At the GGA-PBEsol level, Sn3C6Si (R3m) shows an E_form of 0.98 eV atom⁻¹.